First-principles data

Crystal & Symmetry & Case & Theory & Remark & Result & observed \\
\hline
tetragonal Cs2GeCl5I & I4mm & - & mBEEF & - & volume 34.9 Å³/atom & - \\
orthorhombic VBiMg2O6 & Cmcm & Se_O (4-fold site), 1 in every 24 substituted & vdW-DF-cx & doubtful: it includes the strain energy of another functional's geometry & substitution energy 3.93 eV & - \\
tetragonal Ga2Mg (110) surface & I4/mmm & 10.7 Å slab & PET-OMat-S (machine-learned potential) & - & surface energy 0.52 J/m2 & - \\
tetragonal NbTiSb (100) surface & I4mm & 3.5 Å slab & r²SCAN & - & work function 3.59 eV & - \\
monoclinic Sn2AgLa8 (100) surface & C2/m & 9.4 Å slab & BEEF-vdW & doubtful: it includes the strain energy of another functional's geometry & surface energy 0.92 J/m2 & - \\
monoclinic IrScO4 & P21/c & - & PBEsol & - & bulk modulus 189 GPa & - \\
tetragonal Cu8Ag & I4/mmm & Mg_Ag, 1 in every 5 substituted & r²SCAN & - & density of states within about 0.4 eV of the Fermi level 0.280 states/eV per atom & - \\
monoclinic Ni3AgRu2 & Pm & - & PBEsol & - & density of states within about 0.4 eV of the Fermi level 1.576 states/eV per atom; spin polarisation near the Fermi level -2.29 %; largest spin moment on one atom 0.427 μB & - \\
tetragonal Co2CsP2 (101) surface & I4/mmm & 14.1 Å slab & optPBE-vdW & - & density of states within about 0.2 eV of the Fermi level 0.425 states/eV per atom; spin polarisation near the Fermi level -5.21 %; largest spin moment on one atom 0.547 μB & - \\
rhombohedral SnAl2CdO6 & R3 & neutral V_Al (site 1 of 2), 40-atom simulation cell, with respect to the elemental phases & PET-OMat-S (machine-learned potential) & - & defect formation energy 10.90 eV & - \\
Pt & I4/mmm & (110) surface, 7.1 Å film & PBEsol & - & computed band gap 0.00 eV & bulk Pt (phase not stated): band gap 0 eV (a metal, no gap) \\
orthorhombic Rb2GeClBr3 & Immm & neutral V_Cl, 35 atoms/cell & PBEsol & - & mean outward shift of the defect site's first shell of neighbours -0.245 Å; largest shift of a host atom 0.245 Å & - \\